{"compound": "3C-SiC", "system": "complex formed by substitutional oxygen on the carbon site and a silicon vacancy, 3C polytype, charge -1, spin 1/2, about Cs symmetry, nucleus: C with 4 Si at 1.88 to 1.91 Å, 2.93 Å from the atom with the most spin", "method": "r2SCAN on HSE06 geometries", "remark": "in a test radical the isotropic part was over 25% off the all-electron value", "isotropic ¹³C hyperfine coupling a [MHz]": 17.2, "axial ¹³C hyperfine coupling b (A∥ = a + 2b) [MHz]": 3.48}